First-principles data

Within binary-encounter-Bethe (BEB) theory on Hartree-Fock orbitals with an ωB97M-V threshold, gaseous NbCl5(OMe2) (name: pentachloro(dimethyl ether)niobium) (remark: not checked against measurements) is found to have a peak electron-impact total ionization cross section (TICS) of 25.3 Å² and an electron ionization (EI) cross-section peak energy of 76 eV.
Al_Y-V_O in bixbyite Y₂O₃ (charge +1, spin 1/2, on the Y site with 6 O at a mean 2.28 Å, about C1 symmetry, nucleus: Y with 5 O at 2.21 to 2.37 Å, with the most spin) was studied in PBEsol on HSE06 geometries (remark: hardly checked against measurements for such a metal; the orbital term is left out, and may be large; the isotropic part lacks core polarization), where its isotropic hyperfine constant a of yttrium-89 equals -85.6 MHz and its Y-89 axial HFCC b (A∥ = a_iso + 2b) equals -5.46 MHz.
An O atom (neighbours Zn at 2.05 Å (which has 4 O), In at 2.10 Å (5 O), In at 2.22 Å (7 O), In at 2.24 Å (5 O); 3.9 Å from the defect) at an O vacancy holding one H (charge +1; as H on metal; the missing O was bonded to 4 In and 1 Zn; nearest metals Zn at 2.1 Å, In at 2.3 Å, In at 2.3 Å, In at 2.5 Å and In at 2.7 Å) in amorphous InZnO_x (In/Zn = 2/1) was studied in HSE06 ΔSCF on r²SCAN geometries (remark: not checked against measurements; a learned potential made the glass; without the cell's charged background, about 0.2 eV higher per unit of positive charge), where its O 1s XPS binding energy shift vs. the mean over O atoms in the defect-free film equals 0.47 eV.
BCl₃ on GaAs(100)-(2×2) terminated by As-S dimers (associative (non-dissociative) adsorption at 0.78 nm⁻²) was studied in r²SCAN+rVV10, where its d_min(B_ads-As_surf) equals 2.12 Å and its largest change in d(B–Cl) from the free to the adsorbed molecule equals 0.146 Å.